DFT (r2SCAN) gives the complex formed by a vacancy on the O sublattice and a Si atom occupying a Hf lattice site in monoclinic HfO2 (on the O site with 3 Hf neighbours at a mean 2.08 Å, net spin 0 μB at charge -2 and 1 μB at charge -3, in a metastable form at charge -2) (remark: it has rearranged away from the named sites; one charge is never the lowest (negative U); this method missed its lab check) a (2-/3-) CTL above the VBM of 4.07 eV and a (2-/3-) CTL below the CBM of 0.51 eV.
r²SCAN+rVV10 gives the band of the O-H stretch of hydrogen-bonded OH bonded to La and Si (the higher in wavenumber of 2 such; one mode per cell) at the reacting site before the step La-O-H* + Hf(NMe2)4 → La-O-Hf(NMe2)3* + HNMe2 (earlier: LaCp3 binds at O-H and loses Cp as CpH, then H2O replaces the grafted group's Cp with OH, releasing CpH (twice)) on α-cristobalite SiO2(101) with a single-silanol density of 4.9 nm⁻² (1.6 nm² cell) (remark: other bonds also changed, which the equation doesn't show) a ⟨d⟩ of the stretching bonds of 0.988 Å, a bond-projected interatomic force constant in Cartesian coordinates of 37.7 eV/Å² and a H···O H-bond distance of 1.81 Å.
r²SCAN on HSE06 geometries predicts that Cl on O's site next to Zr on Al's site in alpha-Al2O3 (R-3c) (charge +1, spin 1/2, about C1 symmetry, nucleus: O with 3 Al at 1.83 to 1.95 Å and 1 Zr at 2.09 Å, 2.09 Å from the atom with the most spin) (remark: in a test radical the isotropic part was over 25% off the all-electron value) has an isotropic hyperfine interaction with the oxygen-17 nucleus of -9.50 MHz and an anisotropic ¹⁷O hyperfine coupling constant b (A∥ = a + 2b) of -5.69 MHz.